Computed values

Calculations on SnCd2Hg2Se5 (space group I-4m2) with GGA-PBEsol (remark: without LO-TO splitting) yield a highest-frequency Γ mode without LO–TO splitting of 178 1/cm.
Calculations on HfSeH2 (space group R3m) (-2.25% biaxial strain in the (0001) plane, other dimensions held) with GGA-PBEsol (remark: without LO-TO splitting) yield a highest-frequency Γ mode without LO–TO splitting of 1488 1/cm.